Simulation summary

RPBE + Boltzmann transport run on ZrSi2-type HfSi2 (remark: the same calculation in r2SCAN missed its lab check) finished: phonon-limited electrical resistivity along a at 373 K = 20.3 μΩ-cm, ρph along the b axis at 373 K = 53.5 μΩ-cm, phonon-limited electrical resistivity along c at 373 K = 17.3 μΩ-cm, ρph,avg at 373 K (average over directions) = 23.8 μΩ-cm
RPBE + Boltzmann transport run on CaCu5-type LaCu5 (remark: the same calculation in r2SCAN missed its lab check) finished: phonon-limited electrical resistivity along a at 373 K = 44.0 μΩ-cm, phonon-limited electrical resistivity along c at 373 K = 17.7 μΩ-cm, ρph,avg at 373 K (average over directions) = 29.4 μΩ-cm
r2SCAN + Boltzmann transport run on V3B2 [P4/mbm, #127] (remark: this method missed its lab check) finished: phonon-limited electrical resistivity along a at 373 K = 16.8 μΩ-cm, phonon-limited electrical resistivity along c at 373 K = 9.60 μΩ-cm, ρph,avg at 373 K (average over directions) = 13.4 μΩ-cm
RPBE + Boltzmann transport run on β-ZrSi [Cmcm, #63] (remark: the same calculation in r2SCAN missed its lab check) finished: phonon-limited electrical resistivity along a at 373 K = 20.1 μΩ-cm, ρph along the b axis at 373 K = 19.4 μΩ-cm, phonon-limited electrical resistivity along c at 373 K = 15.2 μΩ-cm, ρph,avg at 373 K (average over directions) = 18.0 μΩ-cm
RPBE + Boltzmann transport run on Ca2MgPt2 [Immm, #71] (remark: the same calculation in r2SCAN missed its lab check) finished: phonon-limited electrical resistivity along a at 373 K = 10.4 μΩ-cm, ρph along the b axis at 373 K = 9.92 μΩ-cm, phonon-limited electrical resistivity along c at 373 K = 15.4 μΩ-cm, ρph,avg at 373 K (average over directions) = 11.5 μΩ-cm
RPBE + Boltzmann transport run on ScNi2Si2 [I4/mmm] (remark: the same calculation in r2SCAN missed its lab check) finished: phonon-limited electrical resistivity along a at 373 K = 28.1 μΩ-cm, phonon-limited electrical resistivity along c at 373 K = 14.6 μΩ-cm, ρph,avg at 373 K (average over directions) = 21.5 μΩ-cm
PBEsol + Boltzmann transport run on Nb2SnC MAX phase (remark: the same calculation in r2SCAN missed its lab check) finished: phonon-limited electrical resistivity along a at 373 K = 15.7 μΩ-cm, phonon-limited electrical resistivity along c at 373 K = 33.4 μΩ-cm, ρph,avg at 373 K (average over directions) = 19.1 μΩ-cm
PBEsol + Boltzmann transport run on Ta2Be [I4/mcm, #140] (remark: the same calculation in r2SCAN missed its lab check; the mean free path is too short for Boltzmann transport to be reliable) finished: phonon-limited electrical resistivity along a at 373 K = 55.2 μΩ-cm, phonon-limited electrical resistivity along c at 373 K = 31.8 μΩ-cm, ρph,avg at 373 K (average over directions) = 44.3 μΩ-cm
r2SCAN + Boltzmann transport run on Au2Be [I4/mmm, #139] (remark: this method missed its lab check) finished: phonon-limited electrical resistivity along a at 373 K = 10.6 μΩ-cm, phonon-limited electrical resistivity along c at 373 K = 10.5 μΩ-cm, ρph,avg at 373 K (average over directions) = 10.5 μΩ-cm
r2SCAN + spin-orbit coupling + Boltzmann transport run on HfNi2Si2 [I4/mmm, #139] (remark: the same calculation in r2SCAN missed its lab check) finished: phonon-limited electrical resistivity along a at 373 K = 20.2 μΩ-cm, phonon-limited electrical resistivity along c at 373 K = 10.9 μΩ-cm, ρph,avg at 373 K (average over directions) = 15.8 μΩ-cm
r2SCAN + Boltzmann transport run on C54-TiSi2, lattice parameters ordered a < b < c (remark: this method missed its lab check) finished: phonon-limited electrical resistivity along a at 373 K = 13.6 μΩ-cm, ρph along the b axis at 373 K = 15.1 μΩ-cm, phonon-limited electrical resistivity along c at 373 K = 15.5 μΩ-cm, ρph,avg at 373 K (average over directions) = 14.7 μΩ-cm
r2SCAN + Boltzmann transport run on eta2-CuAl [C2/m] (remark: this method missed its lab check) finished: phonon-limited resistivity at 373 K, xx component, along a = 7.53 μΩ-cm, phonon-limited resistivity at 373 K, yy component, along b = 5.21 μΩ-cm, phonon-limited resistivity at 373 K, zz component = 6.28 μΩ-cm, ρxz at 373 K (phonon-limited) = 0.895 μΩ-cm, ρph,avg at 373 K (average over directions) = 6.13 μΩ-cm